DFT results

Formula & Symmetry & System & Functional & Remark & Result \\
\hline
BiSb$_3$O$_9$ & P2$_1$/m & Sb-site W ($\mathrm{W_{Sb}}$), Wyckoff position 2a (0, 0, 0) & r2SCAN with HSE06 band edges & - & emission width at 300 K (hole capture at charge 0) 0.60 eV \\
SnGe$_3$O$_8$ & Immm & O-site N ($\mathrm{N_{O}}$), Wyckoff position 4j (0.5, 0, 0.31) & r2SCAN with HSE06 band edges & - & emission width at 300 K (hole capture at charge -1) 0.67 eV \\
Ba4PtTi2O10 & Cmce & interstitial O & r2SCAN with HSE06 band edges & further charges may be stable & emission width at 300 K (hole capture at charge -2) 0.50 eV \\
α-AgI$_3$O$_8$ & - & vacant O site ($\mathrm{Va_{O}}$), crystallographic site 4c, frac. coords. [0.08, 0.25, 0.41] & r2SCAN with HSE06 band edges & further charges may be stable & emission width at 300 K (electron capture at charge +2) 0.64 eV \\
Al$_7$GaO$_{12}$ & R-3 & vacant O site ($\mathrm{Va_{O}}$), frac. coords [0.0, 0.16, 0.25], Wyckoff symbol 18f & r2SCAN with HSE06 band edges & further charges may be stable & emission width at 300 K (electron capture at charge +2) 0.82 eV \\
CaAu2O4 & I41/a & C on O's site & r2SCAN with HSE06 band edges & - & emission width at 300 K (hole capture at charge -1) 0.36 eV \\
BiScB$_2$O$_6$ & R-3 & vacant Bi site ($\mathrm{Va_{Bi}}$) & r2SCAN with HSE06 band edges & - & emission width at 300 K (electron capture at charge -2) 0.85 eV \\
NbInSr$_2$O$_6$ & P2$_1$/c & antisite In on the Sr sublattice ($\mathrm{In_{Sr}}$) & r2SCAN with HSE06 band edges & - & emission width at 300 K (hole capture at charge -1) 0.63 eV \\